{"formula": "TiMo4Ga2", "sg": "P2/c", "xc": "r2SCAN", "calculated bandgap energy [eV]": 0.00}
{"formula": "GaTi5BaN2", "sg": "P4/mmm", "xc": "r2SCAN", "cell volume per atom [Å^3/atom]": 18.4}
{"formula": "BiRh3S6", "sg": "P63/m", "xc": "r2SCAN+rVV10", "formation energy per atom [eV per atom]": -0.39}
{"formula": "TaO5N", "sg": "I4/m", "xc": "r2SCAN+rVV10", "formation energy per atom [eV per atom]": -1.64}